With HISS, we obtain for Rb2FeSe2 (Ibam) (remark: doubtful: it relaxed to a cell whose proportions differ from the given one's by over 8%) a m_e* of 0.32 m0.
Calculations on GeLi2Se4Zn (Pmn21) with PBEsol yield a m_e* of 0.20 m0.
Calculations on Bi2Se3 (P31c) (+2% biaxial strain in the (10-10) plane, other dimensions held) with r2SCAN+rVV10 yield a m_e* of 0.27 m0. As measured, unstrained Bi2Se3 (R-3m) has an electron mass of 0.16 m_e (density-of-states, from transport, extrapolated to band edge).
Calculations on Al4As4SZn (R3m) with r²SCAN yield a m_e* of 0.34 m0.